First-principles data

crystal & space group & system & theory & density of states within about 0.2 eV of the Fermi level [states/eV per atom] & energy relative to the unstrained cell [meV/atom] & mean in-plane stress, positive in tension [GPa] \\
\hline
ZrN & P63/mmc & -1.5% biaxial strain in the (0001) plane & DFT (LDA) & 0.270 & 10.12 & -9.507 \\